DFT results

[r2SCAN+rVV10] AgBr8KLa2 in P2/m: electron effective mass = 20.00 m_e